DFT (r2SCAN) run on α-quartz SiO2 (P3221), Sb incorporated on the Si sublattice, q = -1 finished: mean Bader charge on 2 O atoms at 2.0 Å from the defect centre = -1.47 e, mean Bader charge on 2 O atoms at 2.1 Å from the defect centre = -1.50 e, mean Bader charge on 2 Si atoms at 3.1 Å from the defect centre = 3.20 e, mean Bader charge on 2 O atoms at 3.3 Å from the defect centre = -1.62 e, mean Bader charge on 2 Si atoms at 3.3 Å from the defect centre = 3.22 e, mean Bader charge on 4 O atoms at 3.6 Å from the defect centre = -1.62 e